Computed values

compound  space group  theory  volume [Å³ per atom]
BaSrAgBi  F4̄3m, No. 216  AM05  34.0